DFT results

| compound | symmetry | case | theory | remark | result |
|---|---|---|---|---|---|
| Ti(N(CH3)2)3Cp adsorbed on N/Ti-terminated TiN(100) | - | - | r2SCAN+rVV10//rev-vdW-DF2 | the same calculation in rev-vdW-DF2 missed its lab check | energy of formation from gaseous Ti(N(CH<sub>3</sub>)<sub>2</sub>)3Cp -1.13 eV; formation energy w.r.t. Ti(s) + CH<sub>4</sub>(g) + NH<sub>3</sub>(g) + H<sub>2</sub>(g) 9.53 eV |
| CH<sub>3</sub>N(CH<sub>3</sub>)CH<sub>2</sub>CN(CH)CH<sub>3</sub>/CoAl(110) with mixed Al/Co termination | - | - | rev-vdW-DF2 | this method missed its lab check | formation energy relative to CH<sub>4</sub>(g), NH<sub>3</sub>(g) and H<sub>2</sub>(g) 5.54 eV |
| Ru(10-11) with adsorbed CH<sub>3</sub>C(O)CHCHC(CC)CC | - | - | r2SCAN+rVV10//rev-vdW-DF2 | the same calculation in rev-vdW-DF2 missed its lab check | formation energy relative to CH<sub>4</sub>(g), H<sub>2</sub>O(g) and H<sub>2</sub>(g) 9.77 eV |
| CHCHCCHCH adsorbed on Si-terminated PtSi(011) (axes b < a < c) | - | - | rev-vdW-DF2 | this method missed its lab check | reaction energy of formation from gaseous CH<sub>4</sub> and gaseous H<sub>2</sub> 5.72 eV |
| tetragonal TiAlN<sub>2</sub> | I4<sub>1</sub>/amd, no. 141 | neutral vacancy on the nitrogen sublattice (V<sub>N</sub>), an ordered alloy | r²SCAN | not checked against measurements | formation energy relative to N<sub>2</sub> 4.14 eV |
| Mo(HF)(NH)F on Mo/N-terminated β-Mo<sub>2</sub>N(001) | - | - | rev-vdW-DF2 | this method missed its lab check; some starts fell apart, so it may be short-lived | formation energy w.r.t. Mo(s) + HF(g) + NH<sub>3</sub>(g) + H<sub>2</sub>(g) -1.86 eV |
| adsorbed CH<sub>3</sub>CO on Rh(111) with preadsorbed CH<sub>3</sub>C at 6.0 per nm² | - | 1.01 nm² cell | RPBE//rev-vdW-DF2 | the same calculation in rev-vdW-DF2 missed its lab check on clean surfaces | formation energy relative to CH<sub>4</sub>(g), H<sub>2</sub>O(g) and H<sub>2</sub>(g) 2.99 eV; adsorption energy relative to that on the clean surface (positive = destabilized) 0.65 eV |
| Cl interstitial in amorphous InGaZnO<sub>4</sub> (cooling rate 270 K/ps) | - | mean over sites, Fermi level at the conduction band minimum, against ½Cl2 | HSE06 (relaxed in HSE06) | a learned potential made the glass; not checked against measurements | E^f (q = -1) -1.09 eV |
| tantalum–N(CH<sub>3</sub>)<sub>2</sub> fragment on the Al-terminated Al<sub>3</sub>Ta(110) surface | - | - | RPBE//rev-vdW-DF2 | the same calculation in rev-vdW-DF2 missed its lab check | formation energy w.r.t. Ta(s) + CH<sub>4</sub>(g) + NH<sub>3</sub>(g) + H<sub>2</sub>(g) 2.93 eV |
| oxygen interstitial (O_i) in amorphous In-Ga oxide with In:Ga = 1:1 | - | at a site where it rests at charge 0 as a peroxide ion, with O bonded to Ga at 1.90 Å, In at 2.43 Å, and O bonded to In at 2.12 Å, In at 2.14 Å, Fermi level at the conduction band minimum, against ½O2 | HISS | a learned potential made the glass; not checked against measurements, and a related check on crystals missed; a single hole may be bound too weakly; one site in one model | E^f (q = -1) 0.45 eV |
| CHCHCCH adsorbed on Co/Si-terminated CoSi2(110) | - | - | RPBE//rev-vdW-DF2 | the same calculation in rev-vdW-DF2 missed its lab check | reaction energy of formation from gaseous CH<sub>4</sub> and gaseous H<sub>2</sub> 5.56 eV |
| H_i near the a-Hf<sub>0.5</sub>Zr<sub>0.5</sub>O<sub>2</sub>/a-SiO<sub>2</sub> interface | - | 1.3 Å into the amorphous SiO2 from interface 1, bonded to 1 O at charge +1, bonded to 1 Si at charge -1, Fermi level at the VBM of amorphous Hf0.5Zr0.5O2, against H2 molecules | HSE06 | one site in one model; not checked against measurements | defect formation energy E<sub>f</sub> for q = +1 -3.30 eV |